Calculated properties

Formula  Space group  Functional  Result
InCs3H6  I4/m  r2SCAN meta-GGA  volume per atom 21.8 Å^3/atom
CrSrHO2  P42/mmc  r²SCAN+rVV10  density ρ 5.15 g/cm³; energy above the lowest-energy combination of other phases 35 meV atom⁻¹; atomization energy per atom 4.90 eV atom⁻¹
NaMg2TlBi2  P4mm  r²SCAN+rVV10  B_0 29 GPa
UCaF6  P-6  r2SCAN meta-GGA  volume per atom 14.3 Å^3/atom
K2LiScF6  Fm-3m  DFT (PBE)  volume per atom 14.2 Å^3/atom
K3Cu3P2  R-3m  HSE06 hybrid DFT  computed smallest valence-to-conduction band separation at the same k-point 2.09 eV
BiAg3S2Cl2  R-3m  r²SCAN+rVV10  volume per atom 21.3 Å^3/atom
CuTbGe  P-6m2  r2SCAN meta-GGA  volume per atom 19.4 Å^3/atom
VBrCl2  P-1  r²SCAN+U  E_f -1.35 eV atom⁻¹
MnPbCs2Cl6  Fm-3m  r2SCAN meta-GGA  maximum local magnetic moment 4.42 Bohr magnetons; saturation magnetization 0.00 T; energy of the lowest non-ferromagnetic order relative to the ferromagnetic state -6 meV per magnetic atom
V2MnMgO6  P1  r2SCAN meta-GGA  E_f -2.60 eV atom⁻¹
Hf2GeO6  P-1  r2SCAN meta-GGA  volume per atom 11.0 Å^3/atom